First-principles data

DFT-r2SCAN predicts that iron monoboride (Cmcm, no. 63) has a S11 at 0 K of 3.09 1/TPa, a S22 at 0 K of 2.42 1/TPa, a S33 at 0 K of 2.44 1/TPa, a S12 at 0 K of -0.69 1/TPa, a S13 at 0 K of -0.80 1/TPa and a S23 at 0 K of -0.45 1/TPa.
DFT-r2SCAN predicts that HfAl4C4 (P-3m1, no. 164) has a combined compliance S11 + S12 (0 K) of 2.12 1/TPa, a S13 at 0 K of -0.37 1/TPa and a S33 at 0 K of 2.71 1/TPa.
DFT-r2SCAN gives Ca2HfO4 (Pbam) a S11 at 0 K of 4.62 1/TPa, a S22 at 0 K of 7.36 1/TPa, a S33 at 0 K of 3.90 1/TPa, a S12 at 0 K of -2.07 1/TPa, a S13 at 0 K of -0.33 1/TPa and a S23 at 0 K of -1.72 1/TPa.
r²SCAN+rVV10 gives ScSb3Te6 (R-3m, no. 166) a combined compliance S11 + S12 (0 K) of 12.9 1/TPa, a S13 at 0 K of -6.55 1/TPa and a S33 at 0 K of 37.4 1/TPa.
DFT-r2SCAN predicts that dicobalt boride (I4/mcm, no. 140) has a combined compliance S11 + S12 (0 K) of 2.32 1/TPa, a S13 at 0 K of -1.24 1/TPa and a S33 at 0 K of 4.04 1/TPa.
DFT-r2SCAN gives NiAs-type chromium(II) telluride (P63/mmc, no. 194) a combined compliance S11 + S12 (0 K) of 9.75 1/TPa, a S13 at 0 K of -4.69 1/TPa and a S33 at 0 K of 14.9 1/TPa.
DFT-r2SCAN gives zirconium monosulfide (P4/nmm, no. 129) a combined compliance S11 + S12 (0 K) of 3.51 1/TPa, a S13 at 0 K of -1.53 1/TPa and a S33 at 0 K of 7.73 1/TPa.
DFT-r2SCAN predicts that Ta3B2 (P4/mbm) has a combined compliance S11 + S12 (0 K) of 1.72 1/TPa, a S13 at 0 K of -0.52 1/TPa and a S33 at 0 K of 2.36 1/TPa.
DFT-r2SCAN gives WC-type NbN (P-6m2) a combined compliance S11 + S12 (0 K) of 1.32 1/TPa, a S13 at 0 K of -0.22 1/TPa and a S33 at 0 K of 1.33 1/TPa.
r²SCAN+U predicts that LaNiO3 (R-3c) has a combined compliance S11 + S12 (0 K) of 3.38 1/TPa, a S13 at 0 K of -1.29 1/TPa and a S33 at 0 K of 4.39 1/TPa.
DFT-r2SCAN gives manganese tetraboride (Pnnm, no. 58) a S11 at 0 K of 1.95 1/TPa, a S22 at 0 K of 1.12 1/TPa, a S33 at 0 K of 2.02 1/TPa, a S12 at 0 K of -0.13 1/TPa, a S13 at 0 K of -0.36 1/TPa and a S23 at 0 K of -0.15 1/TPa.
DFT-r2SCAN gives rhombohedral gallium trifluoride a combined compliance S11 + S12 (0 K) of 20.1 1/TPa, a S13 at 0 K of -5.08 1/TPa and a S33 at 0 K of 9.50 1/TPa.
DFT-r2SCAN gives chalcopyrite magnesium silicon arsenide a combined compliance S11 + S12 (0 K) of 13.4 1/TPa, a S13 at 0 K of -9.41 1/TPa and a S33 at 0 K of 26.5 1/TPa.
DFT-r2SCAN predicts that dolomite-type SrSn(BO3)2 (R-3, no. 148) has a combined compliance S11 + S12 (0 K) of 4.21 1/TPa, a S13 at 0 K of -2.67 1/TPa and a S33 at 0 K of 11.6 1/TPa.
DFT-r2SCAN gives AlTiN2 (P4/mmm, no. 123) a combined compliance S11 + S12 (0 K) of 1.87 1/TPa, a S13 at 0 K of -0.73 1/TPa and a S33 at 0 K of 2.91 1/TPa.
DFT-r2SCAN gives aluminium tantalate (Pbcn, no. 60) a S11 at 0 K of 3.45 1/TPa, a S22 at 0 K of 2.98 1/TPa, a S33 at 0 K of 3.18 1/TPa, a S12 at 0 K of -0.99 1/TPa, a S13 at 0 K of -1.17 1/TPa and a S23 at 0 K of -0.70 1/TPa.